[LDA] FeCoPdRh (space group #47), on the lattice of FeCoPdNi: average DOS within approximately ±0.2 eV of the Fermi level = 1.148 states/eV per atom, Fermi velocity averaged over the Fermi surface = 3.017 10⁵ m/s, near-EF spin polarization = 14.65 %, highest spin moment of any atom = 2.579 μ_B
[PBE+U] AgFeHf2O6 (space group R3): total magnetic moment per atom = 0.50 μ_B/atom
[PET-OMAD-S (machine-learned potential)] SnSi5 (space group #156), -1.2% biaxial strain in the (0001) plane: average volume per atom = 21.8 Å³/atom
[PBE] gold(III) selenide (space group #43): formation energy = 0.00 eV per atom
[optB86b-vdW] delta′-NbN (space group P63/mmc): average DOS within approximately ±0.2 eV of the Fermi level = 0.198 states/eV per atom, Fermi velocity averaged over the Fermi surface = 4.540 10⁵ m/s
[PBEsol] GaAlSe3 (space group C2/m) (remark: doubtful: the gap is so narrow that the bands may be crossed or inverted): computed energy gap = 0.06 eV
[HSE06@PBE] InGaAl2N4 (space group #111), +1.6% uniaxial strain along [001], other dimensions held: computed smallest direct gap = 2.989 eV
[MACE-MPA-0 (machine-learned potential)] FeCoNi (space group #156): Voigt–Reuss–Hill shear modulus = 65.65 GPa, Young's modulus (Voigt–Reuss–Hill average) = 173.6 GPa, elastic stiffness c11 = 278.4 GPa, elastic stiffness c12 = 114.3 GPa, elastic stiffness c13 = 92.30 GPa, elastic stiffness c33 = 309.9 GPa; vs experiment: FeCoNi (Fm-3m): shear modulus 60 GPa (polycrystal), Young's modulus 162 GPa (polycrystal)
[PBE] Mn2AlO4 (space group #74): computed energy gap = 0.00 eV
[HSE06@PBE] Sn2Ge6Se5Te3 (space group Pm): computed energy gap = 0.89 eV
[PBE] LiBeAs (space group P4/nmm), -1% uniaxial strain along [100]: harmonic mean of the directional hole effective masses = 0.286 m₀
[LDA] Ba2BiTaO6 (space group R-3): average volume per atom = 15.3 Å³/atom